1. trigonal Al3PSb2 in P3m1, trigonal, substitutional Si impurity at the P site (site 2 of 2), 1 in every 8 substituted: HSE06 calculated maximum bandgap in the neighbourhood of the Fermi energy 1.032 eV, calculated E_gap (HOMO-LUMO) 0.000 eV
2. tetragonal FeCo5Ni2 in I4/mmm, tetragonal, (1 0 0) face, thickness t = 3.5 Å: r2SCAN+rVV10 work function φ 4.5 eV
3. triclinic In2Ga3Al3Sb8 in P1, triclinic, substitutional Sn impurity at the Sb site (site 6 of 8), 1 in every 16 substituted: HSE06 (remark: doubtful: the k-mesh, or the interpolation on it, may be too coarse) calculated maximum bandgap in the neighbourhood of the Fermi energy 0.411 eV
4. tetragonal Hf2MoPd in P4/mmm, tetragonal, (1 1 0) face, thickness t = 7.0 Å: HSE06 work function φ 4.1 eV
5. TaRu2Ge in I4/mmm: PET-OMAD-S (machine-learned potential) incompressibility 247 GPa
6. monoclinic SnInS2Br in P2_1/m, monoclinic, 2D sheet, thickness of 2 layers: rev-vdW-DF2 valence band maximum below the vacuum level 6.3 eV
7. hexagonal SrPdAs in P6_3/mmc, hexagonal, (11-20) face, thickness t = 4.2 Å: r2SCAN electronic density of states near the Fermi level (within about 0.2 eV) 1.087 states/eV per atom
8. monoclinic BaPt4Pd8 in C2/m, monoclinic: HSE06 electronic density of states near the Fermi level (within about 0.4 eV) 0.793 states/eV per atom
9. Ga5P4Sb in Cm: PBEsol CBM effective mass 0.25 m0
10. Ti5MnRh4 in P4/mmm: HSE06 electronic density of states near the Fermi level (within about 0.2 eV) 0.426 states/eV per atom
11. FeCoNi4 in Pm: PBEsol V/N 11 Å3/atom
12. orthorhombic Na2AuSb in Cmcm, orthorhombic, substitutional P impurity at the Sb site, 1 in every 8 substituted: PET-OMat-S (machine-learned potential) ΔE_sub 0.0 eV
13. monoclinic Ga3Al2N2P3 in Cm, monoclinic, substitutional O impurity at the N site (next to 2 Al and 2 Ga), 1 in every 6 substituted: r2SCAN lattice constant a 11.98 angstrom, lattice constant b 3.587 angstrom, lattice constant c 8.752 angstrom, average distance from the dopant site to its 4 nearest neighbors 2.091 angstrom, per-atom volume change ΔV/V0 0.440 %
14. triclinic Ca3Cu8Ga3 in P-1, triclinic: rMS-RPBEl electronic density of states near the Fermi level (within about 0.4 eV) 0.408 states/eV per atom
15. orthorhombic La4CoBi2 in Cmmm, orthorhombic: r2SCAN V/N 31 Å3/atom
16. tetragonal ordered Mg0.5Zn0.5S in P-4m2, tetragonal, substitutional Ga impurity at the Mg site, 1 in every 8 substituted: r2SCAN+D3(BJ)-ATM net μ_spin per cell 0.980 μ_B, maximum spin magnetic moment on a single atom 0.268 μ_B